Calculated properties

Q: What does r2SCAN on r2SCAN+rVV10 geometries give for a substrate-free film of 4 cation layers cut parallel to (0001) from a wurtzite-type AlN crystal (P63mc) ((2×2) surface cell of 33 Å², F⁻ added to the positive face and H⁺ to the negative face, 3 of each) (remark: not checked against measurements)?
A: The surface energy σ (mean of both faces, relative to the crystal and free HF at 0 K) is -0.12 J m-2 and the energy with respect to bulk wurtzite (P63mc) and gas-phase HF at 0 K is -30.7 meV per cation.

Task: estimate the RPBE on r2SCAN geometries result for Mo migration by the vacancy mechanism in Ta4N3 (space group I4/mmm) (an ordered alloy, on Ta's site, paired with a vacancy of Ta) (remark: not checked against measurements; activation energies built on it missed their lab check).
Answer: in-plane migration barrier, (001) plane 4.34 eV, upper limit on the migration energy for diffusion in all three dimensions 4.73 eV and E_saddle,max (solute hops) − E_min (solute–vacancy pair) 3.03 eV

Q: What does r2SCAN-D4/SMD//B3LYP-D4 with 12 explicit outer waters give for the aqueous equilibrium [LaF2(H2O)6]⁺ + F⁻ ⇌ [LaF3(H2O)5] + H2O (remark: the same calculation in ωB97M-V/SMD missed its lab check; the method's mean absolute error on like measurements is 1.9 log units)?
A: The base-10 logarithm of the binding constant K at 25 °C is 2.4.

Task: estimate the CCSD(T)//PBE0-D3(BJ) result for the gas-phase reaction ScCl3(thf) → ScCl3 + THF (thf: tetrahydrofuran) (remark: not checked against measurements).
Answer: bond dissociation energy at 298 K (as an enthalpy) 173.7 kJ mol⁻¹

Task: estimate the a collision-limit estimate on ωB97M-V//PBE0-D3(BJ) result for the gas-phase reaction SbCl3(NH3) → SbCl3 + NH3 (remark: not checked against measurements; at the collision or kT/h limit).
Answer: maximum possible log10 k∞ at 400 °C, k∞ in s⁻¹ 13.1

Task: estimate the ωB97M-V//ωB97X-D3(BJ) result for H atom elimination from S(O)H upon gas-phase electron capture to leave the SO⁻ anion (remark: not checked against measurements).
Answer: thermochemical threshold at 0 K 1.38 eV

Task: estimate the ωB97X-D3(BJ) result for the gas-phase reaction Hf(MeCp)2(CH3)2 + cyclo[NHSiH2NHSiH2] → Hf(cyclo[NSiH2NHSiH2])(MeCp)2(CH3) + CH4 (second reactant: a molecular model of a silazane ring of two Si; surface modeled: silicon nitride) (remark: a structure keeps a stray imaginary mode).
Answer: entropy change from separated reactants to the transition state on the singlet potential energy surface at 298 K and 1 bar -205.7 J/(mol K) and ZPVE term in the enthalpy barrier for the singlet channel with respect to infinitely separated reactants 2.2 kJ mol⁻¹

Task: estimate the RPBE on rescaled r2SCAN geometries result for an unsupported 0.67-nm-thick nanosheet with (100) faces, made of NbP (niobium monophosphide) (space group I41md) (4 monolayers, 300 K, transport along [010]) (remark: not checked against measurements).
Answer: conductance per unit width in the ballistic limit 4.09 G₀/nm, Sharvin conductance per unit area 0.470 ×10¹⁵ S/m², Sharvin conductance per unit area relative to the bulk value 7.58 and CRTA conductivity divided by the bulk value at identical τ 4.44

Task: estimate the ωB97M-V//ωB97X-D3(BJ) result for the gas-phase ion-pair dissociation e⁻ + BF3(NH3) → BF2(NH3)⁺ + F⁻ + e⁻ (remark: not checked against measurements; a structure keeps a stray imaginary mode).
Answer: thermochemical threshold at 0 K 9.32 eV

Task: estimate the ωB97M-V/C-PCM//B3LYP-D4 result for Si–Si backbond rupture by HF in an aqueous medium at a Si(100) site modeled as SiHF-Si on an edge of a Si10 cage with H termination (3 added explicit waters, c(etchant) = 1 mol/L, along the associative path) (remark: this method missed its lab check; the change with temperature is unreliable; B3LYP-D4 and ωB97M-V disagree, so the saddle may be misplaced).
Answer: common logarithm of the transition-state theory (TST) rate per bond per second in 1 molar etchant at 80 °C -2.7

Q: What does r2SCAN+rVV10 give for a wurtzite AlN(0001) film sandwiched between Ti-terminated TiN(111) electrodes under short-circuit conditions (film thickness 8 cation planes, misfit strain taken up by rock-salt TiN, sharp interfaces, no domain walls, P directed away from the interface at plane 1) (remark: not checked against measurements)?
A: The layer-resolved density of states at E_F for cation layer 7 is 0.0014 per eV per cation and the layer-resolved density of states at E_F for cation layer 8 is 0.0038 per eV per cation.

Q: What does rev-vdW-DF2//r2SCAN+rVV10 give for Hf(NEt2)4 adsorbed on α-cristobalite SiO2(101) with 4.9 single silanols per nm² (associative (non-dissociative) adsorption at 0.61 nm⁻²) (remark: the same calculation in r2SCAN+rVV10 missed its lab check; at best metastable, as a reacted form is lower in r2SCAN+rVV10)?
A: The adsorption energy, negative when adsorption is favourable is -0.97 eV.

Task: estimate the rev-vdW-DF2 result for MoH2Cp adsorbed on Si-terminated Mo5Si3(110).
Answer: net Bader charge of the adsorbate -0.06 e, ΔWF on adsorption, 1.01 nm² per adsorbate -0.89 eV and highest-frequency harmonic mode of the adsorbate 3159 cm-1

Q: What does B2GP-PLYP-D3(BJ)//ωB97X-D3(BJ) give for gas-phase H2O⁺ formation via e⁻ + SnF4(OH2) → SnF4 + H2O⁺ + 2e⁻ (remark: not checked against measurements)?
A: The thermochemical threshold at 0 K is 13.17 eV.

Q: What does DFT-r2SCAN give for an O atom (bonded to 1 In and 3 Zn; 3.23 Å from the defect) at interstitial H (charge -1; as H on metal; nearest metals Zn at 1.7 Å, Zn at 1.7 Å, Zn at 2.9 Å, In at 2.9 Å and Zn at 3.1 Å) in amorphous indium zinc oxide with an atomic In:Zn ratio of 1:3 (remark: such values missed their lab check; a learned potential made the glass; usually not the lowest form at this charge)?
A: The ¹⁷O NMR quadrupolar coupling parameter C_Q is 4.50 MHz and the quadrupolar asymmetry is 0.55.

Q: What does binary-encounter-Bethe (BEB) theory on Hartree-Fock orbitals with an ωB97M-V threshold give for gaseous LaFCl2 (name: dichlorofluorolanthanum) (remark: not checked against measurements; Hartree-Fock's electronic state may differ from DFT's)?
A: The total electron ionization (EI) cross-section maximum is 11.8 Å² and the electron energy at the peak of the ionisation cross section is 76 eV.

Q: What does harmonic transition-state theory on r2SCAN+rVV10//rev-vdW-DF2 give for the surface reaction CH3CC_ads → CH2CC_ads + H_ads on single-crystal Mo(110) (remark: the same calculation in rev-vdW-DF2 missed its lab check on barriers)?
A: The 200 °C forward rate constant, log10(k/s⁻¹) is 6.5, the 300 °C forward rate constant, log10(k/s⁻¹) is 7.7, the 400 °C forward rate constant, log10(k/s⁻¹) is 8.4 and the log₁₀(k_−1/s⁻¹), reverse step, per site with θ = 1 for each reacting adsorbate, T = 300 °C is 7.7.

Task: estimate the r2SCAN + Landauer transport result for the Σ3 (55-1)/(117)[1-10] asymmetric tilt grain boundary of CsCl-structured NiAl (remark: this method missed its lab check on pure metals' clean boundaries; a lower structure may exist).
Answer: RA product 0.708 fΩ m², R̄ (incident from (55-1) grain) 43.3 %, R̄ (incident from (117) grain) 40.2 % and area-normalized Landauer conductance 0.5896 ×10¹⁵ S/m²

Q: What does DFT-r2SCAN give for an O atom (bonded to 1 Ga and 3 Zn; 3.36 Å from the defect) at interstitial H (charge -1; as a hydroxyl; nearest metals Zn at 2.5 Å, Ga at 2.5 Å, In at 2.6 Å, Zn at 2.6 Å and Zn at 2.9 Å) in amorphous oxide with a metal composition of In:Ga:Zn = 1:3:6 (remark: not checked against measurements; a learned potential made the glass; metals trap two of the electrons, and in HSE06 such forms are almost never as stable as charge +1; includes a lasting rearrangement of the glass; without the cell's charged background, about 0.2 eV higher per unit of positive charge; with the core hole its sign may differ)?
A: The initial-state contribution to the O 1s binding energy shift from the average over O atoms in the defect-free film is -0.13 eV and the initial-state ΔBE(O 1s) vs. the same atom without the defect is -0.22 eV.

Task: estimate the HSE06 on r2SCAN geometries result for an O atom (bonded to 2 In, 1 Ga and 1 Zn; 2.91 Å from the defect) at an O vacancy (charge 0; the missing O was bonded to 1 In and 3 Zn; nearest metals Zn at 1.7 Å, Zn at 1.9 Å, In at 2.0 Å, Zn at 2.5 Å and Ga at 3.5 Å) in amorphous form of InGaZnO4 (remark: such values missed their lab check; a learned potential made the glass; it may ionize in a larger cell).
Answer: ¹⁷O NMR quadrupolar coupling parameter C_Q -3.67 MHz

Task: estimate the DD-PBE0 on HSE06 geometries result for a N atom occupying an O lattice site adjacent to a N atom occupying an O lattice site in monoclinic hafnium(IV) oxide (charge +1, spin 1/2, on the O site with 3 Hf at a mean 2.08 Å and the O site with 3 Hf at a mean 2.08 Å, about C1 symmetry, nucleus: N with 1 N at 1.36 Å and 3 Hf at 2.19 to 2.20 Å, part of the defect, 1.36 Å from the atom with the most spin) (remark: the sign means little, as η is near 1).
Answer: C_Q(¹⁴N) 3.63 MHz

Q: What does scalar-relativistic r2SCAN give for an isolated pair of neutral Ne and Cl atoms (lowest electronic state found, positive if the Cl end is positive)?
A: The dipole moment with the atoms 2.6 Å apart is -0.22 D and the dipole moment with the atoms 2.8 Å apart is -0.13 D.

Task: estimate the one-shot HSE06 on r2SCAN+rVV10 orbitals and geometries result for a freestanding (210)-oriented antipolar Pbca ZrO2 thin film with a thickness of 7 cation layers (10.1 x 5.3 x 5.1 Å reference cell for hkl, uncovered surfaces) (remark: not checked against measurements).
Answer: surface energy σ (mean of both faces) 1.60 J m-2, energy above the bulk monoclinic (P21/c) polymorph 581.6 meV per cation and E_rel of the parent crystal (reference: bulk monoclinic P21/c) 54.5 meV per cation

Q: What does DFT (LDA) give for tetragonal (P42/nmc) HfO2 with Mg on 3.12% of the cation sites and compensating vacancies on 1.56% of the O sites (clamped to the polar phase's (111) plane at 0% biaxial strain, in its own lowest orientation, one quasi-random Hf31MgO63 cell) (remark: the same calculation in r2SCAN+rVV10 missed its lab check; the tetragonal cell is distorted, and is tetragonal only on average)?
A: The energy relative to the polar orthorhombic Pca2_1 film is 42.4 meV per formula unit.